At the r²SCAN level, Co2HfB2 [I4/mmm, No. 139] shows a volume of 10 Å³ per atom.
According to HSE06, Mg4ZnO5 [C2/m] has a theoretical band gap of 5.4 eV.
According to r²SCAN, Ir5Tb2P2 [P4/mmm, No. 123] has a ΔH_f of -1.0 eV per atom.
Measurements on RhAs2 (P21/c) find an optical gap of 1.15 eV (powder, 298 K, diffuse reflectance) and an optical gap of 1.15 eV (300 K, direct). According to HSE06, RhAs2 [P2_1/c, No. 14] has a theoretical min. direct gap of 0.76 eV and a theoretical E_gap with SO coupling of 0.69 eV.
According to r²SCAN, Nb7Ba8O24 [P-3m1, No. 164] has a shear modulus of 74 GPa and a Young's modulus (Y) of 189 GPa.
According to the study of adsorption in HSE06+D4 (starting from r²SCAN's structures), CuHfGe(110) surface [I4/mmm, No. 139] has an adsorption energy of oxygen from HSE06 with the D4 dispersion correction of -1.188 eV.
According to r²SCAN, Mg7FeO16 [R-3, No. 148] has a bulk modulus K of 145 GPa.
At the r²SCAN+rVV10 level, MgCd2Se3 [Imm2] shows a ΔH_f of -1.0 eV per atom.